When hole carriers in tetragonal ReGaSi in P4/nmm, #129 is calculated with r²SCAN+SOC (remark: The undoped crystal's own electrons and holes change the coefficient by 10 μV/K or more up to 10¹⁸ per cm³ at 300 K, up to 10¹⁹ at 600 K and up to 10²⁰ at 900 K, and the second set's often at heavier doping and lower temperature too. Those values hang on the gap, and on giving electrons and holes the same relaxation time. HSE06 gives these bands a gap of 0.63 eV), the maximum S²σ/τ at room temperature is 6.6 ×10¹⁰ W/(m K² s), the maximum S²σ/τ at 600 K is 18 ×10¹⁰ W/(m K² s) and the maximum S²σ/τ at 900 K is 30 ×10¹⁰ W/(m K² s). When rhombohedral Ba2PtCu in R3m, #160 is calculated with DFT (r2SCAN), the ħω_p,a is 3.4 eV and the plasma energy along the c axis is 3.1 eV. We ran hybrid DFT (HSE06) on cubic rhodium trifluoride in Fd-3m, #227 and found that its clamped-ion dielectric permittivity ε(∞) is 2.80, its n is 1.67, its optical birefringence is 0.000, its optical reflectivity at photon energies below Eg is 0.064 and its electronic contribution to the polarizability is 6.07 Å³ per formula unit. When monoclinic Li2ZnGeSe4 in Pc, #7 (at 600 K) is calculated with DFT (r2SCAN), the median phonon mean free path for heat conduction is 44 nm, the v_median of heat-carrying phonons is 1.9 km s⁻¹ and the median lifetime of the phonons responsible for heat conduction is 20 ps.